Computed values

| Formula | Space group | Method | Remark | Alloy formation enthalpy from the P6222 parent compounds SiO2 and GeO2 [meV per atom] |
|---|---|---|---|---|
| orthorhombic GeO6Si2 | C222, no. 21 | SevenNet-l3i5+D3(BJ) (machine-learned potential) | doubtful: the cell and its end members may not have kept one structure | 4.520 |